DFT results

Formula; System; Functional; Remark; Result
Ir(CH2CHCH2)* + H* -> Ir* + CH3CHCH2* on iridium(100); -; RPBE//rev-vdW-DF2; "the saddle is only one stage's, and another may be higher; DFT didn't follow the whole path; an earlier saddle may be higher"; ΔE‡ from the separately adsorbed reactants 1.24 eV
single Sb adatom on bare rutile TiO2(110); unreacted with the surface; r2SCAN+rVV10; "this method missed its lab check; depends on the slab's thickness"; adatom binding energy Eb, free-atom reference (positive = bound) 1.30 eV
amorphous In-Ga oxide (In:Ga = 2:1); "O atom (bonded to 1 In and 2 Ga; 2.39 Å from the defect) at an O vacancy holding one H (charge -1; as H on metal; the missing O was bonded to 2 In and 2 Ga; nearest metals In at 1.6 Å, In at 2.0 Å, Ga at 2.2 Å, Ga at 3.0 Å and Ga at 3.3 Å)"; r²SCAN; "not checked against measurements; a learned potential made the glass; it may ionize in a larger cell; metals trap two of the electrons, and in HSE06 such forms are almost never as stable as charge +1; includes a lasting rearrangement of the glass; without the cell's charged background, about 0.2 eV higher per unit of positive charge; with the core hole its sign may differ"; "initial-state contribution to the O 1s binding energy shift from the average over O atoms in the defect-free film -0.22 eV; defect-induced initial-state shift in the O 1s binding energy of the same atom -0.38 eV"
α-cristobalite SiO2(101) surface with 4.9 single silanol groups per nm²; "F atom (in ClF2; bonded to Cl; F-Cl 1.77 Å) of reacted ClF3 (split into ClF2HO (with OH from the slab, with no bond to the surface) and F (on Si)), coverage 0.61 per nm²"; HSE06 ΔSCF on r2SCAN+rVV10 geometries; "not checked against measurements; other products may be lower"; F 1s CLS relative to gas-phase ClF3 (F bonded to Cl, averaged over 3 atoms) -3.48 eV